r²SCAN predicts that InPSe3S (P1, No. 1) has a 1D RMS atomic displacement (In, 0 K) of 4.3 pm and a 1D RMS atomic displacement (In, 300 K) of 12.2 pm.
PBEsol + spin-orbit coupling gives SnTaS2 (P6_3/mmc, No. 194) a phonon energy at 50% accumulation of the 77 K electrical resistivity of 9.4 meV.